DFT results

Q: What does LAK give for monoclinic Ge3S3Se2Sn3Te in Cm (remark: doubtful: it includes the strain energy of another functional's geometry)?
A: The E_mix (ref. SnGeSTe and SnGeSSe, both R3m) is -2.357 meV per atom.